- wurtzite-structure Al0.67Sc0.33N containing 8.33 at.% zinc and 8.33 at.% hafnium relative to total cations, no applied stress, one SQS realization with cell contents Al24Sc16Hf4Zn4N48: r²SCAN static permittivity perpendicular to c (at fixed strain) 10.17, static permittivity along c (at fixed strain) 15.72
- amorphous SiOCN with 11% H (modelled as Si40O40N18C10H14), one Ne atom, at one cell's lowest site, centred 2.68 Å from the nearest atom of the undisturbed glass, closest contact Ne to H 2.70 Å: r2SCAN on r2SCAN+rVV10 geometries (remark: not checked against measurements; the glass is a bond-switching model) solution energy (from the free gas, negative if bound) -0.06 eV
- Be on Sn's site in free-standing monolayer 1T-SnS2: rev-vdW-DF2 most stable charge with Fermi level in mid gap 0.00 e
- amorphous ZrO2 network, reaction Zr-O + H2O → Zr-OH + H-O of one molecule with one Zr-O bond, lowest identified by screening such bonds: r2SCAN on r2SCAN+rVV10 geometries (remark: the same calculation in r2SCAN+rVV10 missed its lab check on reaction energies; a learned potential made the glass; the search is unsure in glasses with a metal; the attacked bond doesn't fully break) reaction energy (from the free gas and the empty glass, negative if favourable) -0.96 eV